the gas-phase reaction NFCl2 → NFCl + Cl by PBE0-D3(BJ) => interatomic distance from nitrogen to the chlorine atom of the leaving ligand in the reactant 1.744 Å, Wiberg-Mayer bond order to the leaving group (total) 1.00, relaxed force constant of the dissociating bond 238 N/m, Σq_Bader over the atoms of the leaving ligand, reactant state 0.10 e, vertical electronic dissociation energy (unrelaxed fragments) 154 kJ/mol